DFT results

| Crystal | Space group | System | Functional | Result |
|---|---|---|---|---|
| NbTaCN | Pmm2, orthorhombic | point defect P_N (next to 2 Nb and 4 Ta), with 25% phosphorus | rev-vdW-DF2 | near-Fermi-level density of states (DOS, window half-width ≈ 0.4 eV) 0.365 states/eV per atom |
| ReVSe2S2 | - | freestanding sheet | DFT-LDA | mixing energy relative to isostructural VReS4 and VReSe4 sheets -6.375 meV/atom |